Calculated properties

Q: What does HSE06 hybrid DFT give for an atomically thin sheet of germanium diiodide (P6₃mc, No. 186) (number of layers: 2)?
A: The electron affinity is 3.52 eV.

Task: estimate the AM05 result for a substitutional iridium impurity at the beryllium site (IrBe) in beryllium telluride (F-43m, No. 216) (substitution level 1/27) (remark: doubtful: the moment doesn't fit the electron count, so bands are partly filled on this k-mesh).
Answer: net spin moment of the cell 1.248 μB and largest spin moment on one atom 0.567 μB

Q: What does r²SCAN+rVV10 give for IrAl₃(010) surface (Cmcm, No. 63) (9.5 Å thick film)?
A: The density of states within about 0.2 eV of the Fermi level is 0.406 states/eV per atom.

Task: estimate the DFT-LDA result for MgAg₅Bi₂Se₈ (P-42m, No. 111) (pair in the middle configuration).
Answer: density of states within about 0.4 eV of the Fermi level 0.544 states/eV per atom

Task: estimate the DFT (PBEsol) result for neutral antisite tellurium on the germanium sublattice (TeGe) (site 3 of 4) in copper germanium telluride (P1, No. 1) (24-site supercell).
Answer: density of states within about 0.4 eV of the Fermi level 0.376 states/eV per atom

Q: What does rVV10 give for a substitutional lead impurity at the lithium site (PbLi) in half-Heusler lithium magnesium nitride (substitution level 1/16) (remark: doubtful: the moment doesn't fit the electron count, so bands are partly filled on this k-mesh)?
A: The net spin moment of the cell is 0.776 μB and the largest spin moment on one atom is 0.116 μB.

Task: estimate the DFT (PBEsol) result for LaPdBi₂(100) surface (P4/nmm, No. 129) (9.3 Å thick film).
Answer: density of states within about 0.2 eV of the Fermi level 0.614 states/eV per atom

Task: estimate the DFT (PBEsol) result for a substitutional antimony impurity at the yttrium site (SbY) in yttrium hexaboride (Pm-3m, No. 221) (substitution level 1/8).
Answer: substitution energy 6.55 eV